When the reaction Pt(CH2CHCH2)2* + H* → Pt(CH2CHCH2)* + CH3CHCH2* on Si-terminated PtSi(011) (axes b < a < c) is calculated with rev-vdW-DF2 (remark: this method puts whole depositions too far uphill), the reaction energy (each species adsorbed separately) is -0.08 eV. When iron substituting for cobalt in cobalt disilicide (space group Fm3̄m) is calculated with RPBE + defect scattering theory (remark: not checked against measurements), the residual resistivity in the dilute limit is 1.18 μΩ cm per at.%. When SiClF adsorbed on the silicon-terminated (021) face of the C49 polymorph of TiSi₂ (a axis shortest, b axis longest) is calculated with rev-vdW-DF2, the net Bader charge on the adsorbate is -0.15 e, the work function change on adsorption (one adsorbate per 1.36 nm²) is 0.19 eV and the highest harmonic wavenumber of the adsorbate is 807 cm-1. We ran HISS + one-dimensional multiphonon theory with HSE06 coupling on the iridium interstitial in beta-silicon nitride (overall spin moment 1 μB when the defect charge is 0, 0 μB when it is -1) (remark: the carrier changes its orbital on the way; such values missed their lab check badly, and real capture can be far faster) and found that its direct multiphonon capture cross-section at 300 K (electron capture at charge 0) is 1e-18 cm².